## WNi12Zn3 [P4/mmm], Co_Ni (site 4 of 5), 8.33% Co
WC results
N(E) within ~0.4 eV of E_F: 1.057 states/eV per atom
spin polarization near E_F: -30.68 %
M_tot per cell: 3.371 μB
maximum site-projected spin moment: 0.524 μB

## Ta7Cu6 [R-3m]
HSEsol results
N(E) within ~0.4 eV of E_F: 0.540 states/eV per atom

## TiNb2Ru3 [P4/mmm], Ta_Ti, 1 in 4
DFT-r2SCAN results
N(E) within ~0.4 eV of E_F: 0.878 states/eV per atom

## CuSbTe [Pnma]
DFT-PBEsol results
remark: without LO-TO splitting
top zone-centre optical mode: 201 cm⁻¹

## orthorhombic palladium diselenide [Pbca], Re_Pd, 1 in 8
SevenNet-l3i5 (machine-learned potential) results
substitution energy E_sub: 0.43 eV

## Ba2LaTi2O7 [I4/mmm], neutral V_O (site 2 of 3), 24-atom cell
MVS results
N(E) within ~0.4 eV of E_F: 0.315 states/eV per atom

## (1 0 0) ZrCoPt2 surface [I4/mmm], 5.8 Å film
DFT-r2SCAN results
calculated E_g: 0.00 eV

## Ca4MgTe5 [R-3m]
DFT-HSE06 results
calculated smallest direct gap: 3.204 eV